| formula | case | method | remark | As 3d binding energy shift with respect to the pristine bulk [eV] | initial-state contribution to the As 3d core-level shift relative to the perfect crystal [eV] | final-state contribution to the As 3d core-level shift relative to the perfect crystal [eV] |
|---|---|---|---|---|---|---|
| zinc-blende GaAs | Te_As-Ga_As pair, charge -1, atom: As with 4 Ga at 2.43 to 2.48 Å, 4.0 Å from the defect | r2SCAN ΔSCF | such values missed their lab check; one k-point can split like atoms by about 0.3 eV | -0.40 | -0.38 | -0.02 |